Computed values

Compound, Symmetry, System, Theory, Surface energy γ [J/m^2]
Mg2C3, Pnnm, "(001) surface, 7.4 Å film", PBEsol, 1.09